Calculated properties

[r2SCAN+rVV10] ZnTeO3 (Pbca): bulk modulus = 65 GPa
[r²SCAN] Sc2W4Si3C3 (13-1) (C2/m): surface energy = 1.7 J/m2
[Boltzmann equation in PET-MAD, on a structure that the potential relaxed and DFT didn't] Nb2SiTe4 (P21/c), temperature: 300: share of the lattice thermal conductivity that is tunnelling between modes at 300 K by the Boltzmann equation in a learned potential = 2.00 %, share of the heat-carrying phonons' scattering that is by four-phonon collisions at 300 K by the Boltzmann equation in a learned potential = 4.0 %, free path beyond which half of the heat is carried at 300 K by the Boltzmann equation in a learned potential = 90.6 nm, lattice thermal conductivity along a at 300 K by the Boltzmann equation in a learned potential = 12.85 W/(m K), lattice thermal conductivity along b at 300 K by the Boltzmann equation in a learned potential = 11.81 W/(m K), lattice thermal conductivity along c at 300 K by the Boltzmann equation in a learned potential = 1.85 W/(m K)
[r²SCAN] ordered ScGa0.5Al2.5 (113) (P4/mmm): surface energy = 1.4 J/m2